Computed values

With PBE+D3(BJ), we obtain for a nanosheet of ZnCdCl2Br2 in Cm (layer count 2) a cleavage energy of 0.21 J/m².
With PET-OMAD-S (machine-learned potential), we obtain for Sn6CuAu5 in R-3 a VRH shear modulus G of 25.06 GPa, a Hill-averaged Young's modulus of 68.42 GPa, a second-order elastic constant C11 of 109.2 GPa, a second-order elastic constant C12 of 72.64 GPa, a second-order elastic constant C13 of 61.93 GPa and a second-order elastic constant C33 of 153.9 GPa.
With MACE-MPA-0 (machine-learned potential), we obtain for the Ge_Si defect in AlKSiO4 in P31c (1 out of 6) a substitutional energy of 3.68 eV.
Calculations on HfMo2 in Fd-3m with r2SCAN meta-GGA yield a density of states within about 0.4 eV of the Fermi energy of 0.536 states/eV per atom.
With PBEsol+D3(BJ), we obtain for the (11-20) InBPAs surface in P3m1 (t_film = 7.4 Å) a conduction band minimum below the vacuum level of 4.18 eV.
With DFT (PBEsol), we obtain for the neutral V_Sb defect (site 1 of 3) in GaIn3PSb3 in Pmm2 (relative to the pure elements, supercell of 32 atoms) a formation energy of 2.07 eV.
Calculations on bcc iron with DFT (PBE) yield a unit-cell parameter a of 2.834 Å. As measured, it has a = 2.932 Å (bcc, high-temperature, above 1394 C).
Calculations on the (10-10) hcp hafnium surface (t_film = 5.5 Å) with DFT (PBEsol) yield a mean distance to the closest neighbouring atom of 2.959 Å, a slab thickness between the outermost nuclei of 3.338 Å and a shortest nearest-neighbor distance of 2.959 Å.
Calculations on the neutral O_i defect in lanthanum aluminum oxide in I4/mcm (40-atom simulation cell) with r2SCAN meta-GGA yield a largest displacement magnitude among host-lattice atoms of 0.702 Å.
With DFT (PBE), we obtain for VWN2 in Imm2 a S-wave velocity of the polycrystalline material of 4.493 km/s and a Debye characteristic temperature from elastic data of 699.0 K.
Calculations on the (111) L12 FeNi3 surface in Pm-3m (t_film = 8.2 Å) with DFT (PBE) (remark: doubtful) yield a spin polarization near the Fermi level of -64.97 %.
Calculations on the (110) ZnMgO2 surface in P4/mmm (t_film = 8.6 Å) with PBEsol+U (remark: doubtful: it includes the strain energy of another functional's geometry) yield a specific surface energy of 1.08 J/m².
Calculations on silicon ditelluride in I-42d with DFT (PBE) yield a formation energy from the elements of -0.05 eV per atom.
Calculations on the (110) surface of tetragonal SrC2 in I4/mmm (11.6 Å film) with r2SCAN meta-GGA yield a conduction band minimum below the vacuum level of 2.79 eV.
Calculations on the (11-20) surface of Ru3Cu in P-6m2 (6.8 Å film) with DFT (PBE) yield a calculated bandgap of 0.00 eV.
Calculations on MgCdZnO3 in Cm with r2SCAN meta-GGA yield a formation energy from the elements of -1.87 eV per atom.